DFT results

Compound & System & Functional & Remark & Mean out-of-plane polar shift between the cation and anion sublattices in the bulk [Å] \\
\hline
a shorted capacitor of polar (Pca21) Hf0.5Zr0.5O2 (001) between N-ended TiN(111) electrodes & 4 cation planes thick, ordered alloy, rock-salt TiN strained to fit the film, abrupt single-domain model, polarization counted from cubic fluorite, polarity named as it started & r²SCAN+rVV10 & not checked against measurements & 0.29 \\
short-circuited Pt(111)/Hf$_{0.5}$Zr$_{0.5}$O$_2$(111)/Pt(111) capacitor with the film in the ferroelectric Pca2_1 phase & 6 cation planes thick, ordered alloy, fcc Pt strained to fit the film, abrupt single-domain model, polarization counted from cubic fluorite, with 1/2 O added for each outermost cation at its top interface, polarized toward the top interface & r²SCAN+rVV10 & not checked against measurements; the film became distorted at an interface & 0.17 \\